Calculated properties

Q: What does r2SCAN+rVV10 give for C11H9BrO4 (P2_1, #4)?
A: The mean atoms-in-molecules (AIM) charge on C is 0.36 e, the mean atoms-in-molecules (AIM) charge on H is 0.08 e, the mean atoms-in-molecules (AIM) charge on O is -1.15 e and the mean atoms-in-molecules (AIM) charge on Br is -0.06 e.

Q: What does DFT-r2SCAN give for SnCrSeF2 (P4/mmm, #123)?
A: The mean atoms-in-molecules (AIM) charge on Cr is 1.58 e, the mean atoms-in-molecules (AIM) charge on Sn is 1.00 e, the mean atoms-in-molecules (AIM) charge on Se is -0.96 e and the mean atoms-in-molecules (AIM) charge on F is -0.81 e.

Q: What does DFT-r2SCAN give for VRuAu (P4/nmm)?
A: The mean atoms-in-molecules (AIM) charge on V is 0.82 e, the mean atoms-in-molecules (AIM) charge on Ru is -0.62 e and the mean atoms-in-molecules (AIM) charge on Au is -0.20 e.

Q: What does DFT-r2SCAN give for Ta3Sr2FrO10 (P4/mmm, #123)?
A: The mean atoms-in-molecules (AIM) charge on Fr is 0.91 e, the mean atoms-in-molecules (AIM) charge on Sr is 1.64 e, the mean atoms-in-molecules (AIM) charge on Ta is 2.97 e and the mean atoms-in-molecules (AIM) charge on O is -1.31 e.

Task: estimate the DFT-r2SCAN result for LaYRhCu (Amm2).
Answer: mean atoms-in-molecules (AIM) charge on La 1.24 e, mean atoms-in-molecules (AIM) charge on Y 1.57 e, mean atoms-in-molecules (AIM) charge on Rh -1.65 e and mean atoms-in-molecules (AIM) charge on Cu -1.16 e

Task: estimate the r2SCAN+rVV10 result for C5H8NO8PSr2 (P-1).
Answer: mean atoms-in-molecules (AIM) charge on Sr 1.69 e, mean atoms-in-molecules (AIM) charge on C 0.75 e, mean atoms-in-molecules (AIM) charge on P 3.66 e, mean atoms-in-molecules (AIM) charge on O -1.41 e, mean atoms-in-molecules (AIM) charge on N -1.09 e and mean atoms-in-molecules (AIM) charge on H 0.20 e

Task: estimate the DFT-r2SCAN result for ThCr2Si2-type Ru2BaAs2 (I4/mmm, #139).
Answer: mean atoms-in-molecules (AIM) charge on Ba 1.34 e, mean atoms-in-molecules (AIM) charge on Ru -0.19 e and mean atoms-in-molecules (AIM) charge on As -0.48 e

Task: estimate the DFT-r2SCAN result for Sc4NiB14 (P4/mnc).
Answer: mean atoms-in-molecules (AIM) charge on Sc 1.70 e, mean atoms-in-molecules (AIM) charge on Ni -0.14 e and mean atoms-in-molecules (AIM) charge on B -0.48 e

Q: What does DFT-r2SCAN give for PdCaTeO6 (P-31c, #163)?
A: The mean atoms-in-molecules (AIM) charge on Ca is 1.68 e, the mean atoms-in-molecules (AIM) charge on Pd is 1.53 e, the mean atoms-in-molecules (AIM) charge on Te is 3.39 e and the mean atoms-in-molecules (AIM) charge on O is -1.10 e.

Q: What does DFT-r2SCAN give for Zr2GdF11 (Ibam, #72)?
A: The mean atoms-in-molecules (AIM) charge on Gd is 2.42 e, the mean atoms-in-molecules (AIM) charge on Zr is 2.92 e and the mean atoms-in-molecules (AIM) charge on F is -0.75 e.

Task: estimate the DFT-r2SCAN result for InScTeO6 (P312, #149).
Answer: mean atoms-in-molecules (AIM) charge on Sc 2.20 e, mean atoms-in-molecules (AIM) charge on In 1.99 e, mean atoms-in-molecules (AIM) charge on Te 3.43 e and mean atoms-in-molecules (AIM) charge on O -1.27 e

Task: estimate the DFT-r2SCAN result for WVCe2N6 (P2_1/c, #14).
Answer: mean atoms-in-molecules (AIM) charge on Ce 2.10 e, mean atoms-in-molecules (AIM) charge on V 2.02 e, mean atoms-in-molecules (AIM) charge on W 2.52 e and mean atoms-in-molecules (AIM) charge on N -1.46 e

Task: estimate the DFT-r2SCAN result for Al3Zn4AuSr2 (P-4m2, #115).
Answer: mean atoms-in-molecules (AIM) charge on Sr 1.37 e, mean atoms-in-molecules (AIM) charge on Au -1.09 e, mean atoms-in-molecules (AIM) charge on Zn -0.80 e and mean atoms-in-molecules (AIM) charge on Al 0.52 e

Q: What does DFT-r2SCAN give for CaHf2P3 (P-3m1)?
A: The mean atoms-in-molecules (AIM) charge on Ca is 1.41 e, the mean atoms-in-molecules (AIM) charge on Hf is 1.89 e and the mean atoms-in-molecules (AIM) charge on P is -1.73 e.

Q: What does DFT-r2SCAN give for AgRh2La2 (Immm, #71)?
A: The mean atoms-in-molecules (AIM) charge on La is 1.36 e, the mean atoms-in-molecules (AIM) charge on Rh is -1.10 e and the mean atoms-in-molecules (AIM) charge on Ag is -0.52 e.

Task: estimate the DFT-r2SCAN result for Ni15PdAl4 (P4/mmm).
Answer: mean atoms-in-molecules (AIM) charge on Ni -0.52 e, mean atoms-in-molecules (AIM) charge on Pd -0.37 e and mean atoms-in-molecules (AIM) charge on Al 2.04 e

Task: estimate the DFT-r2SCAN result for Al9Pd2Ba (P6/mmm, #191).
Answer: mean atoms-in-molecules (AIM) charge on Ba 1.16 e, mean atoms-in-molecules (AIM) charge on Pd -4.45 e and mean atoms-in-molecules (AIM) charge on Al 0.86 e

Q: What does DFT-r2SCAN give for TaNa2PN4 (I-4, #82)?
A: The mean atoms-in-molecules (AIM) charge on Na is 0.86 e, the mean atoms-in-molecules (AIM) charge on Ta is 2.52 e, the mean atoms-in-molecules (AIM) charge on P is 3.58 e and the mean atoms-in-molecules (AIM) charge on N is -1.96 e.

Task: estimate the DFT-r2SCAN result for Ti3SiN2 (P6_3/mmc, #194).
Answer: mean atoms-in-molecules (AIM) charge on Ti 1.60 e, mean atoms-in-molecules (AIM) charge on Si -1.14 e and mean atoms-in-molecules (AIM) charge on N -1.83 e

Q: What does DFT-r2SCAN give for Rh4Ni3Cr2 (C2/m, #12)?
A: The mean atoms-in-molecules (AIM) charge on Cr is 0.96 e, the mean atoms-in-molecules (AIM) charge on Ni is -0.01 e and the mean atoms-in-molecules (AIM) charge on Rh is -0.47 e.

Q: What does DFT-r2SCAN give for La6N5S (C2/m)?
A: The mean atoms-in-molecules (AIM) charge on La is 1.76 e, the mean atoms-in-molecules (AIM) charge on N is -1.83 e and the mean atoms-in-molecules (AIM) charge on S is -1.42 e.

Task: estimate the DFT-r2SCAN result for CuPd6Hf (P4/mmm, #123).
Answer: mean atoms-in-molecules (AIM) charge on Hf 1.88 e, mean atoms-in-molecules (AIM) charge on Pd -0.36 e and mean atoms-in-molecules (AIM) charge on Cu 0.28 e

Q: What does r2SCAN+rVV10 give for C8H12N2O6 (P2_1, #4)?
A: The mean atoms-in-molecules (AIM) charge on C is 0.84 e, the mean atoms-in-molecules (AIM) charge on H is 0.29 e, the mean atoms-in-molecules (AIM) charge on O is -1.24 e and the mean atoms-in-molecules (AIM) charge on N is -1.35 e.

Q: What does DFT-r2SCAN give for Co3Tm2Si5 (C2/c, #15)?
A: The mean atoms-in-molecules (AIM) charge on Tm is 1.61 e, the mean atoms-in-molecules (AIM) charge on Co is -0.81 e and the mean atoms-in-molecules (AIM) charge on Si is -0.16 e.